orthorhombic Hf₂Pb₃O₁₀ (Pca2₁); r2SCAN; bulk modulus: 151 GPa
orthorhombic Fe₃CoLi₄O₈ (Pmma); r²SCAN+U; density ρ: 4.37 g/cc; energy above the convex hull of competing phases: 62 meV per atom
Be2AlSi2N5 (P21); r2SCAN; theoretical energy band gap: 5.63 eV
monoclinic IrCo₇As₁₆O₄₈ (C2/m); r²SCAN+U; volume: 10.0 Å³/atom
cubic Ga₁₆Ir₁₅ (Fm-3m); r2SCAN; heat of formation: -0.45 eV/atom
cubic Ta₂Sc₆C₇ (Fm-3m); r2SCAN; elastic shear modulus: 137 GPa; elastic modulus (E): 330 GPa
trigonal InSbSe(10-14) (P3m1); r²SCAN+rVV10; surface energy γ: 0.55 J/m2
NdAl3C3 (P63/mmc); HSE06 (remark: 4f levels left out); theoretical energy band gap: 0.00 eV
rhombohedral LuRbO₂ (R-3m); r2SCAN; hydrogenic donor binding energy: 66.18 meV; effective donor Bohr radius aD: 7.8 Å; static dielectric constant for point-charge screening: 14.0
triclinic Hf₃Sc₄O₁₂(111) (P-1), slab: large; the study of adsorption in HSE06 (starting from r²SCAN's structures); ΔE_ads(OH) at the HSE06 level: 1.98 eV
orthorhombic BiBa₄LiTe₃ (Pbcm); HSE06; theoretical energy band gap: 1.62 eV
monoclinic HgAgLaSrO₄ (P2/m); r2SCAN; magnetic moment per atom: 0.00 Bohr magnetons per atom